Calculated properties

## CdIn2SiO6 in R3, uniaxial strain ∥ [0001]: +4.5%
PET-OMAD-S (machine-learned potential) results
E(ε) − E(0): 14.07 meV atom⁻¹
σ (uniaxial, tension positive): 8.918 GPa

## NbCu3Al in Cmcm, uniaxial strain ∥ [001]: +0.75%
r²SCAN+SOC results
density of states within about 0.2 eV of the Fermi energy: 0.438 states/eV per atom

## α-AgSbS2 in C2/c, started as Cc
PET-OMat-S (machine-learned potential) results
total energy with respect to the C2/c structure: -0.350 meV atom⁻¹

## SnTaVS6 in P312
TM results
total magnetic moment per atom: 0.1 μB/atom

## BeSnPAs in Cc
r²SCAN results
transverse wave speed cT in a polycrystalline solid: 3.317 km s⁻¹
θD^el: 395.9 K

## Zr2SiC in P63/mmc
r²SCAN results
formation energy from the elements: -0.9 eV/atom

## Gd2NiZn3 in Pmm2, +1.5% uniaxial strain along [010], other dimensions held
r²SCAN results
total magnetic moment per atom: 2.5 μB/atom

## C6Cl4S6Fe2 in C2/m, under 2 GPa
r²SCAN+rVV10 results
a-axis lattice constant: 12.12 Å
cell parameter along the b axis: 7.643 Å
cell length c: 8.692 Å
ρ: 2.170 g/cc
mean NN distance: 1.725 Å
Fe-site bond length averaged over the 3 nearest neighbours: 1.743 Å